r²SCAN predicts that the (100) surface of α-ZrSi (Pnma) (6.9 Å film) has an average DOS within approximately ±0.2 eV of the Fermi level of 0.469 states/eV per atom.

r²SCAN gives Y2Re4SiGeC2 (Amm2) an average DOS within approximately ±0.4 eV of the Fermi level of 0.498 states/eV per atom.

GGA-PBEsol predicts that the (110) surface of L10 FePt (P4/mmm) (5.7 Å film) has a magnetic moment per atom of 1.7 Bohr magnetons per atom.

WC predicts that a thin film exposing the (010) face of InScYN₃ (with a thickness of about 7 Å, orientation given in the ordered crystal's own axes) has an E_vac − E_VBM of 3.8 eV.

GGA-PBEsol predicts that I substituting for Se (I_Se) in rock-salt lead monoselenide (1/16 substitution) (remark: doubtful) has a substitutional energy of 0.0 eV.

HSE03 predicts that an isolated sheet of ZnMgBr₄ has an E_vac − E_VBM of 7.8 eV.

GGA-PBEsol gives W₂VGe₆ (C2/m, monoclinic) a mean nearest-neighbour (NN) distance of germanium for a coordination number of 10 of 2.703 Å.

GGA-PBEsol predicts that Zn₃MgF₈ (Immm, orthorhombic) has a bulk modulus of 107 GPa.